Im-3m W(110) on Immm Sr2PdO3(001) was studied in r²SCAN+rVV10 with HSE06 band edges (remark: this method failed a lab check: a barrier's change between two metals on one substrate), where its φ$_{Bn}$ equals 0.372 eV and its φ$_{Bp}$ equals 1.66 eV.

I41md TaAs(101) on Ibam SiSe2(010) was studied in r²SCAN+rVV10 with HSE06 band edges (remark: this method failed a lab check: a barrier's change between two metals on one substrate), where its φ$_{Bn}$ equals 0.565 eV and its φ$_{Bp}$ equals 2.09 eV.

tetragonal BaTiO$_3$(100) contacted by Cu(100) was studied in r²SCAN+rVV10 with HSE06 band edges (remark: this method failed a lab check: a barrier's change between two metals on one substrate), where its φ$_{Bn}$ equals 0.120 eV and its φ$_{Bp}$ equals 3.16 eV.

Within r²SCAN+rVV10 with HSE06 band edges, monolayer GaTe on Ir(111) (remark: this method failed a lab check: a barrier's change between two contacts, against spectra) is found to have a φ$_{Bn}$ of 0.818 eV and a φ$_{Bp}$ of 1.30 eV.